First-principles data

1. yttrium tetraboride (P4/mbm), vanadium dopant on an yttrium site, substitution level 1/8: DFT-PBEsol (remark: doubtful: the result may have an error that comes from the set-up or the analysis) mean dopant-site bond length (CN = 18) 2.811 Å
2. Pt₄Ta₃ (I4/mmm), (110)-oriented surface, 4.7 Å thick: PET-OMAD-S (machine-learned potential) γ_surf 2.0 J/m2